{"formula": "tetragonal FeCu12In3", "sg": "P4/mmm", "xc": "PBEsol", "lowest optical phonon at the zone centre (negative if imaginary) [cm⁻¹]": 59.97}
{"formula": "MgZnSe2", "sg": "P-6m2", "case": "+3% uniaxial strain along [0001], other dimensions held", "xc": "PBEsol", "lowest optical phonon at the zone centre (negative if imaginary) [cm⁻¹]": -123.8}
{"formula": "Cu2LaYS4", "sg": "I-4m2", "xc": "PET-MAD-S 1.6 (machine-learned potential)", "lowest optical phonon at the zone centre (negative if imaginary) [cm⁻¹]": -124.2}
{"formula": "MgSb2O6", "sg": "P-31m", "xc": "MACE-MPA-0 (machine-learned potential)", "lowest optical phonon at the zone centre (negative if imaginary) [cm⁻¹]": 120.7}
{"formula": "rhombohedral Ga3Al5PAs7", "sg": "R3m", "xc": "MACE-MPA-0 (machine-learned potential)", "lowest optical phonon at the zone centre (negative if imaginary) [cm⁻¹]": 32.80}
{"formula": "cubic CdSb2", "sg": "Pa-3", "xc": "LDA", "lowest optical phonon at the zone centre (negative if imaginary) [cm⁻¹]": 21.89}
{"formula": "monoclinic Hg4SnTe4Se", "sg": "Cm", "xc": "PET-OMat-S+D3(BJ) (machine-learned potential)", "lowest optical phonon at the zone centre (negative if imaginary) [cm⁻¹]": 10.17}
{"formula": "cubic Rb3AsS4", "sg": "I-43m", "xc": "r²SCAN+D3(BJ)-ATM", "lowest optical phonon at the zone centre (negative if imaginary) [cm⁻¹]": 48.59, "mean electronic relative permittivity": 3.460, "long-wavelength refractive index (mean over directions)": 1.860, "birefringence (extraordinary less ordinary index)": 0.000}
{"formula": "cubic TiRhCoTl", "sg": "F-43m", "xc": "PBEsol", "lowest optical phonon at the zone centre (negative if imaginary) [cm⁻¹]": 165.3}
{"formula": "tetragonal MnPt4Pd3", "sg": "I4/mmm", "xc": "MACE-MPA-0 (machine-learned potential)", "lowest optical phonon at the zone centre (negative if imaginary) [cm⁻¹]": 70.03}
{"formula": "Li8TiSnO8", "sg": "Amm2", "xc": "MACE-MPA-0 (machine-learned potential)", "lowest optical phonon at the zone centre (negative if imaginary) [cm⁻¹]": 113.3}
{"formula": "monoclinic CCl3F3Si", "sg": "C2/m", "xc": "HSE06+D3", "lowest optical phonon at the zone centre (negative if imaginary) [cm⁻¹]": 18.48}
{"formula": "NaCdSi", "sg": "P4/nmm", "xc": "MACE-MPA-0 (machine-learned potential)", "lowest optical phonon at the zone centre (negative if imaginary) [cm⁻¹]": 82.52}
{"formula": "BaCaScNbO6", "sg": "R3", "xc": "SevenNet-0 (machine-learned potential)", "lowest optical phonon at the zone centre (negative if imaginary) [cm⁻¹]": 116.5}
{"formula": "hexagonal ScInS2", "sg": "P63/mmc", "xc": "PET-OMAD-S (machine-learned potential)", "lowest optical phonon at the zone centre (negative if imaginary) [cm⁻¹]": 38.91}
{"formula": "MgCuS2", "sg": "P3m1", "xc": "PET-MAD-S 1.6 (machine-learned potential)", "lowest optical phonon at the zone centre (negative if imaginary) [cm⁻¹]": 77.54}
{"formula": "MgSc2SnO6", "sg": "R3", "xc": "SevenNet-l3i5 (machine-learned potential)", "lowest optical phonon at the zone centre (negative if imaginary) [cm⁻¹]": 175.7}
{"formula": "monoclinic Gd2Zr2O7", "sg": "C2/m", "xc": "rigid-ion Morse (force field)", "lowest optical phonon at the zone centre (negative if imaginary) [cm⁻¹]": 38.05}
{"formula": "monoclinic CdSbO2Cl", "sg": "C2/m", "xc": "PBEsol", "lowest optical phonon at the zone centre (negative if imaginary) [cm⁻¹]": 11.07, "mean electronic relative permittivity": 5.491, "long-wavelength refractive index (mean over directions)": 2.343}
{"formula": "triclinic C16H4F6P2Se2", "sg": "P-1", "xc": "rVV10", "lowest optical phonon at the zone centre (negative if imaginary) [cm⁻¹]": 30.65}
{"formula": "monoclinic Co2PdFe2", "sg": "C2/m", "xc": "EAM (force field)", "lowest optical phonon at the zone centre (negative if imaginary) [cm⁻¹]": 153.4}
{"formula": "hexagonal TiZnIn", "sg": "P63/mmc", "xc": "HSE06", "lowest optical phonon at the zone centre (negative if imaginary) [cm⁻¹]": 49.57}
{"formula": "orthorhombic La3LuBiSb3", "sg": "Amm2", "xc": "PET-OMat-S (machine-learned potential)", "lowest optical phonon at the zone centre (negative if imaginary) [cm⁻¹]": 48.46}
{"formula": "triclinic C6H23N3NiO7Te", "sg": "P-1", "xc": "rVV10", "lowest optical phonon at the zone centre (negative if imaginary) [cm⁻¹]": 27.06}
{"formula": "orthorhombic TiTaPt2AlCu3", "sg": "Pmm2", "xc": "MACE-MPA-0 (machine-learned potential)", "lowest optical phonon at the zone centre (negative if imaginary) [cm⁻¹]": 77.95}
{"formula": "tetragonal ZrScCu", "sg": "P4/nmm", "xc": "SevenNet-l3i5 (machine-learned potential)", "lowest optical phonon at the zone centre (negative if imaginary) [cm⁻¹]": 75.64}
{"formula": "Ag2CuAu2", "sg": "I4mm", "xc": "PBEsol", "lowest optical phonon at the zone centre (negative if imaginary) [cm⁻¹]": 54.07}
{"formula": "cubic IrAu7", "sg": "Fm-3m", "xc": "PBEsol", "lowest optical phonon at the zone centre (negative if imaginary) [cm⁻¹]": 61.36}
{"formula": "AuAg4", "sg": "I4/mmm", "xc": "PET-MAD-S 1.6 (machine-learned potential)", "lowest optical phonon at the zone centre (negative if imaginary) [cm⁻¹]": 53.41}
{"formula": "cubic Ta8V3CrIr4", "sg": "Pm-3m", "xc": "PET-OMat-S (machine-learned potential)", "lowest optical phonon at the zone centre (negative if imaginary) [cm⁻¹]": 102.6}
{"formula": "trigonal Mg2PbF6", "sg": "P-31m", "xc": "PET-MAD-S 1.6 (machine-learned potential)", "lowest optical phonon at the zone centre (negative if imaginary) [cm⁻¹]": 94.73}
{"formula": "orthorhombic Mn5Co6Si", "sg": "Immm", "xc": "MACE-MPA-0 (machine-learned potential)", "lowest optical phonon at the zone centre (negative if imaginary) [cm⁻¹]": 114.6}